First-principles data

## AuRhO2 in P63/mmc
r2SCAN meta-GGA results
volume: 12.7 Å³/atom

## Li2ZnSiS2Te2 in C2
PET-MAD-S 1.6 (machine-learned potential) results
shear modulus (Hill average): 20.31 GPa
Young's modulus (Hill average): 51.96 GPa
Poisson's ratio (Hill average): 0.279
longitudinal speed of sound in a polycrystal: 4.183 km/s
transverse speed of sound in a polycrystal: 2.315 km/s
elastic Debye temperature: 268.6 K